CdI3 (C2), +2.4% (100) biaxial strain; rev-vdW-DF2; hole conductivity effective mass (directional harmonic mean) 1.616 m₀; median optical transition energy E_med 4.502 eV
C13H10N4Te5 (C2), (010) biaxial strain, ε∥ = +1.5%, ε⊥ = 0; r²SCAN+D4+SOC; hole conductivity effective mass (directional harmonic mean) 1.332 m₀
C3N6Sc2 (R-3c), at 10 GPa; PBEsol; hole conductivity effective mass (directional harmonic mean) 0.936 m₀
Mg2Pb5S5Se2 (Cm); TASK; hole conductivity effective mass (directional harmonic mean) 0.297 m₀; median optical transition energy E_med 4.625 eV